We ran binary-encounter-Bethe (BEB) theory on G0W0 levels//ωB97X-D3(BJ) on gaseous ZnCpMe (name: (cyclopentadienyl)(methyl)zinc) (remark: not checked against measurements) and found that its total electron-impact ionization cross section at 70 eV is 17.9 Å², its total electron-impact ionization cross section at 100 eV is 17.6 Å², its total electron-impact ionization cross section at 200 eV is 14.4 Å², its total electron-impact ionization cross section at 500 eV is 8.87 Å² and its total electron-impact ionization cross section at 1000 eV is 5.53 Å².

We ran binary-encounter-Bethe (BEB) theory on G0W0 levels//ωB97X-D3(BJ) on gaseous SbCl3(PMe3) (name: trichloro(trimethylphosphine)antimony) (remark: not checked against measurements) and found that its total electron-impact ionization cross section at 70 eV is 28.8 Å², its total electron-impact ionization cross section at 100 eV is 27.2 Å², its total electron-impact ionization cross section at 200 eV is 20.6 Å², its total electron-impact ionization cross section at 500 eV is 11.7 Å² and its total electron-impact ionization cross section at 1000 eV is 6.95 Å².

When gaseous Sn(OH)(acac) (name: (acetylacetonato)(hydroxo)tin) is calculated with binary-encounter-Bethe (BEB) theory on G0W0 levels//ωB97X-D3(BJ) (remark: not checked against measurements), the total electron-impact ionization cross section at 70 eV is 21.3 Å², the total electron-impact ionization cross section at 100 eV is 21.0 Å², the total electron-impact ionization cross section at 200 eV is 16.9 Å², the total electron-impact ionization cross section at 500 eV is 10.1 Å² and the total electron-impact ionization cross section at 1000 eV is 6.15 Å².

When gaseous TeEtF (name: ethylfluorotellurium) is calculated with binary-encounter-Bethe (BEB) theory on G0W0 levels//ωB97X-D3(BJ) (remark: not checked against measurements), the total electron-impact ionization cross section at 70 eV is 12.1 Å², the total electron-impact ionization cross section at 100 eV is 11.7 Å², the total electron-impact ionization cross section at 200 eV is 9.19 Å², the total electron-impact ionization cross section at 500 eV is 5.38 Å² and the total electron-impact ionization cross section at 1000 eV is 3.26 Å².

When gaseous S(NEt2)2 (name: bis(diethylamido)sulfur) is calculated with binary-encounter-Bethe (BEB) theory on Hartree-Fock orbitals with an ωB97M-V threshold (remark: not checked against measurements), the total electron-impact ionization cross section at 70 eV is 28.9 Å², the total electron-impact ionization cross section at 100 eV is 28.2 Å², the total electron-impact ionization cross section at 200 eV is 22.4 Å², the total electron-impact ionization cross section at 500 eV is 13.1 Å² and the total electron-impact ionization cross section at 1000 eV is 7.93 Å².

We ran binary-encounter-Bethe (BEB) theory on G0W0 levels//ωB97X-D3(BJ) on gaseous TeCl(NHMe) (name: chloro(methylamido)tellurium) (remark: not checked against measurements) and found that its total electron-impact ionization cross section at 70 eV is 14.5 Å², its total electron-impact ionization cross section at 100 eV is 13.7 Å², its total electron-impact ionization cross section at 200 eV is 10.4 Å², its total electron-impact ionization cross section at 500 eV is 5.90 Å² and its total electron-impact ionization cross section at 1000 eV is 3.53 Å².

We ran binary-encounter-Bethe (BEB) theory on Hartree-Fock orbitals with an ωB97M-V threshold on gaseous Hf(SiCl3)(NMe2)3 (name: tris(dimethylamido)(trichlorosilyl)hafnium) (remark: not checked against measurements) and found that its total electron-impact ionization cross section at 70 eV is 38.8 Å², its total electron-impact ionization cross section at 100 eV is 37.7 Å², its total electron-impact ionization cross section at 200 eV is 29.8 Å², its total electron-impact ionization cross section at 500 eV is 17.4 Å² and its total electron-impact ionization cross section at 1000 eV is 10.5 Å².

When gaseous IrMe(CO)3 (name: tricarbonyl(methyl)iridium) is calculated with binary-encounter-Bethe (BEB) theory on G0W0 levels//ωB97X-D3(BJ) (remark: not checked against measurements), the total electron-impact ionization cross section at 70 eV is 19.0 Å², the total electron-impact ionization cross section at 100 eV is 18.8 Å², the total electron-impact ionization cross section at 200 eV is 15.5 Å², the total electron-impact ionization cross section at 500 eV is 9.40 Å² and the total electron-impact ionization cross section at 1000 eV is 5.78 Å².